Computed values

- osbornite (TiN): PBEsol density of states within about 0.2 eV of the Fermi level 0.399 states/eV per atom, mean Fermi velocity 7.432 10⁵ m/s, shear modulus (Hill average) 196.0 GPa, Young's modulus (Hill average) 482.0 GPa, elastic constant C11 633.3 GPa, elastic constant C12 129.1 GPa; vs expt.: shear modulus 192 GPa (cubic), Young's modulus 343 GPa, C11 625 GPa (cubic), C12 165 GPa (cubic)